Formula & Case & Theory & Remark & Result \\
\hline
Ru(0001), with a quarter layer of O in hcp hollows (2×2) & Si atom (bonded to 2 N and 2 C) of intact adsorbed SiMe2(NMe2)2, coverage 0.99 per nm² & PBEsol ΔSCF on r2SCAN+rVV10 geometries & not checked against measurements; the hole is probably overscreened in this small cell & core-level Si 2p3/2 binding-energy shift (relative to Si bonded to 2 N and 2 C in gaseous SiMe2(NMe2)2, after adding the adsorbate-free surface's work function) 0.38 eV \\
a-SiO2 functionalized with OH at 4.1 groups/nm² & Si atom (in C4H11O3Si; bonded to 3 O, and to O of the surface) of the adsorbed product of the step O-Si(OEt)3* + H2O → O-Si(OH)(OEt)2* + EtOH (earlier: Si(OEt)4 binds at O-H and loses OEt as EtOH), coverage 0.69 per nm² & HSE06 ΔSCF on r2SCAN+rVV10 geometries & not checked against measurements; one small patch, and a learned potential made the glass; the surface is metastable, as it has a lower form; the product may have lower forms & core-level Si 2p3/2 binding-energy shift (relative to Si bonded to 4 O in gaseous Si(OEt)4) 0.66 eV \\
a-Al2O3 functionalized with OH at 7.2 groups/nm² & Si atom (bonded to H and 3 N) of intact adsorbed SiH(NMe2)3, coverage 0.90 per nm² & HSE06 ΔSCF on r2SCAN+rVV10 geometries & not checked against measurements; one small patch, and a learned potential made the glass; the surface is metastable, as it has a lower form & core-level Si 2p3/2 binding-energy shift (relative to Si bonded to H and 3 N in gaseous SiH(NMe2)3) 0.93 eV \\